Calculations on Mn2AuSi in P4/mmm, No. 123 with PET-OMat-S (machine-learned potential) yield an atomic volume of 13.4 A^3/atom. Calculations on In3AsSb2 in P3m1 with DFT-PBEsol yield an atomic volume of 32.5 A^3/atom. With PET-OMat-S (machine-learned potential), we obtain for CdMn3Te4 in P-3m1 (remark: not the ground state) an atomic volume of 24.8 A^3/atom. With MACE-MPA-0 (machine-learned potential), we obtain for CrFeO3 in R-3 (-2.4% uniaxial strain along [0001]) an atomic volume of 10.5 A^3/atom. With DFT (LDA), we obtain for Sn3STe2 in P-3m1 (P-3m1 order with 33% unlike pairs) an atomic volume of 27.8 A^3/atom. Calculations on Ti2VMn2Zn3 in Amm2 (+3% biaxial strain in the (001) plane) with MACE-MPA-0 (machine-learned potential) yield an atomic volume of 14.6 A^3/atom. With MACE-MPA-0 (machine-learned potential), we obtain for FeCoB2 in Pmn2_1, No. 31 an atomic volume of 7.7 A^3/atom. Calculations on BAl2AsSb2 in P3m1, No. 156 with AM05 yield an atomic volume of 23.4 A^3/atom.